DFT results

Formula & Symmetry & Functional & Maximum local magnetic moment [μ_B] & Energy advantage of parallel spin alignment over the best alternative arrangement [meV per magnetic atom] \\
\hline
monoclinic Tl₂CuBeCl₆ & P2₁/m & r2SCAN+rVV10 & 0.57 & -1 \\